First-principles data

According to ωB97X-D3(BJ), gaseous CHBr3⁻ (doublet, anion of: tribromomethane) has a lowest Hirshfeld spin population on one Br atom of 0.10 and a highest Hirshfeld spin population on one Br atom of 0.25. At the DFT-PBEsol level, the C11b MoSi2(110) / about 10 Å of melt-quenched TaN / C11b MoSi2(110) junction (lowest-energy of 3 small samples, layers listed bottom to top, close-packed rows parallel) (remark: the same calculation in r2SCAN missed its lab check; a learned potential made the glass) shows a rigid work of separation (at the weakest rigid cut) of 4.17 J/m², a relaxed work of separation (at the weakest rigid cut) of 2.98 J/m², a rigid work of separation (between the lower MoSi2 and the TaN) of 4.77 J/m² and a rigid work of separation (between the TaN and the upper MoSi2) of 4.17 J/m².